Computed values

With DFT-PBEsol, we obtain for zirconium niobium carbide (Zr₂NbC) in No. 194 (cell parameters taken from Zr₂VC) a near-Fermi-level density of states (DOS, window half-width ≈ 0.2 eV) of 0.830 states/eV per atom.

With r²SCAN+rVV10, we obtain for cobalt nickel silicide (CoNiSi₄) in No. 166 a near-Fermi-level density of states (DOS, window half-width ≈ 0.2 eV) of 0.162 states/eV per atom.

Calculations on Mn₂GaAlSn₂ intermetallic in No. 99 (nonmagnetic calculation) with DFT-PBE yield an atomic volume of 17.3 Å³/atom.

With revPBE, we obtain for CdSbScS4 in I-4 a computed E_g of 1.03 eV.

Calculations on gallium aluminum nitride (GaAlN₂) in No. 156 with DFT-HSE06 yield a computed E_g of 4.23 eV.

With DFT (LDA), we obtain for Nb₄SSe₇ in No. 156 (biaxially strained by -3% in the (0001) plane) (remark: doubtful) a near-Fermi-level density of states (DOS, window half-width ≈ 0.4 eV) of 0.680 states/eV per atom.

With PBE+D3(BJ), we obtain for WMoS₂Se₂ in No. 187 (ε_[11̄00] = +1.5%, uniaxial) (remark: doubtful) a mean clamped-ion dielectric constant of 13.11 and a static refractive index n(0) averaged over directions of 3.620.

With DFT-PBEsol, we obtain for gallium aluminum arsenide (Ga₄AlAs₅) in No. 82 an atomic volume of 22.8 Å³/atom.

With DFT-PBE, we obtain for ScAlO3 in I4/mcm a computed minimum direct band gap of 2.818 eV.

With DFT-PBE, we obtain for strontium calcium titanium oxide (SrCaTi₂O₆) in No. 121 (uniaxial [110] strain of +1%, laterally clamped) a ΔE vs. the undeformed cell of 0.664 meV atom⁻¹ and a uniaxial stress σ (positive in tension) of 2.492 GPa.

Calculations on zirconium tantalum carbide (ZrTa₅C₆) in No. 164 with DFT-r2SCAN yield an a-axis length of 3.181 angstrom, a length of lattice vector c of 15.60 angstrom, a mass per unit volume of 12.98 g cm⁻³, a mean NN distance of 2.238 angstrom, a minimum distance from C to its nearest neighbors of 2.222 angstrom and a longest C–neighbour distance in the first coordination sphere of 2.320 angstrom.

With DFT-PBE, we obtain for Sm₂Fe₄Co₁₃ intermetallic in No. 160 a formation energy of -0.08 eV per atom.

With GFN1-xTB (tight binding), we obtain for lead silicide (PbSi₇) in No. 38 an atomic volume of 24.2 Å³/atom.

Calculations on SnSi₄Ge₅ in No. 82 with DFT (LDA) yield a v_t (polycrystal) of 3.535 km s⁻¹ and a Debye temperature Θ_D from the average sound velocity of 416.9 K.

Calculations on spinel copper cobaltite (biaxially strained by +1.6% in the (001) plane) with DFT-PBE yield an atomic volume of 9.7 Å³/atom.

Calculations on tin silicide (SnSi₃) in No. 156 (at a pressure of 3 GPa) with DFT-PBEsol yield an atomic volume of 22.4 Å³/atom.

Calculations on silver scandium fluoride (AgScF₄) in No. 166 with DFT-PBE yield an atomic volume of 13.7 Å³/atom.

Calculations on Pt2AgZn in Pmmm with PET-MAD-S 1.6 (machine-learned potential) yield a bulk modulus K of 157 GPa.

With HSE06@PBE, we obtain for GeF2 in P212121 (-4.5% biaxial strain in the (100) plane, other dimensions held) a computed minimum direct band gap of 5.612 eV.

Calculations on scandium aluminum oxide (Sc₃AlO₆) in No. 8 with DFT-PBEsol yield a computed minimum direct band gap of 3.749 eV.

Calculations on lithium niobium zinc oxide (Li₄NbZn₃O₈) in No. 166 with DFT-PBEsol yield a mass per unit volume of 4.916 g cm⁻³, a mean NN distance of 2.030 angstrom, an a-axis length of 5.991 angstrom, a length of lattice vector c of 14.50 angstrom and an average first-shell bond length around the Zn site of 2.078 angstrom.

Calculations on ZrTa3Si8 in Amm2 with DFT-PBE yield a near-Fermi-level density of states (DOS, window half-width ≈ 0.4 eV) of 0.422 states/eV per atom.

Calculations on PtCuAl intermetallic in No. 216 with DFT-PBE yield an atomic volume of 16.8 Å³/atom.

With DFT-PBE, we obtain for tetrataenite (NiFe) (relaxed from P4/mmm) a mass per unit volume of 8.412 g cm⁻³, a mean NN distance of 2.514 angstrom, an a-axis length of 2.514 angstrom, a length of lattice vector c of 3.576 angstrom and a minimum distance from Ni to any other atom of 2.514 angstrom. Experiment gives it a = 2.533, c = 3.582 Å (tetrataenite, X-ray diffraction). Experiment gives NiFe (tetrataenite, P4/mmm) a density of 8.275 g/cm³ (calculated from cell).